When HgGaAlSeTe3 (P1) is calculated with HSE06, the min. optical phonon freq. at Γ (imag. as negative) is 40.58 1/cm.